Calculated properties

Task: estimate the r2SCAN result for a Sb$_{Si}$-H$_{i}$ pair in Si (silicon) (charge 0, C3v symmetry, local vibrational mode: the 2nd highest of 2, a bend or wag of H across its bond to Si, 2-fold degenerate).
Answer: fraction of the mode's kinetic energy localized on the defect's H atom 0.98

Task: estimate the DD-r2SCAN result for Au on Ga's site in InGaZnO4 in P2/m (with its cations ordered, in its lowest form at each charge) (remark: not checked against measurements).
Answer: (0/+1) level relative to the valence band maximum 1.22 eV, rate of change with pressure of E$_T$ − E$_V$ for the (+1/0) level -9 meV/GPa and pressure coefficient of the depth of the (+1/0) charge transition level below the conduction band edge 32 meV/GPa